Simulation summary

[PBEsol] Cd7S2Se2Te3 [R-3m, No. 166]: N(E) within ~0.4 eV of EF = 0.251 states/eV per atom
[r2SCAN] Lu4AgLi3Te8 [P-3m1, No. 164]: cell length a = 8.528 Å, lattice parameter c = 7.067 Å, density = 6.900 g/cm³, mean nearest-neighbor separation = 3.026 Å
[PBEsol] TaW3 [Immm], +3% biaxial strain in the (100) plane: cell volume per atom = 16.7 A^3/atom
[PET-OMat-S (machine-learned potential)] OsCrW [Imma, No. 74]: enthalpy of formation = 0.10 eV/atom
[PBEsol] Al2Zn3S5Se [R3, No. 146]: enthalpy of formation = -0.90 eV/atom
[LDA] SnAlNi [F-43m, No. 216], on the lattice of NiAlGe: computed energy gap = 0.00 eV
[PBEsol] Nb3Se [Pm-3n, No. 223]: frequency of the lowest Γ-point optical mode (negative values denote imaginary frequencies) = 113.5 1/cm
[GW (G₀W₀@PBEsol)] HgAu2SiSSe3 [Cm, No. 8]: computed minimum direct band gap = 1.011 eV
[r2SCAN+rVV10] Sn2MnSe3S3 [Cm] (remark: doubtful: it includes the strain energy of another functional's geometry): enthalpy of formation = -0.54 eV/atom
[PBEsol] AlAgCu4 [C2/m, No. 12]: frequency of the lowest Γ-point optical mode (negative values denote imaginary frequencies) = 109.4 1/cm
[HISS] CaCrF6 [R-3] (remark: doubtful: it relaxed to a cell whose proportions differ from the given one's by over 8%): magnetization M = 0.25 Bohr magnetons per atom
[rev-vdW-DF2] AlGaTe2 [P4/nmm], -0.5% biaxial strain in the (001) plane (remark: doubtful: the k-mesh, or the interpolation on it, may be too coarse): N(E) within ~0.2 eV of EF = 0.435 states/eV per atom